Computed values

Formula; Case; Method; Remark; Binding energy per interface between layers [meV Å⁻²]; Electrostatic potential of the top vacuum region relative to the bottom one [mV]; out-of-plane 2D polarisation (positive upwards) [pC/m]
5-layer stack of WSe2 in AbA BaB CbC BcB CbC stacking; bottom-up stacking notation, uppercase anions; r2SCAN+rVV10; not checked against measurements; 22.37; 48.4; 0.429
7-layer stack of H-MoTe2 in AbA BcB CaC AbA BcB CaC AbA stacking; bottom-up stacking notation, uppercase anions; r2SCAN+rVV10; not checked against measurements; 21.73; -317.7; -2.813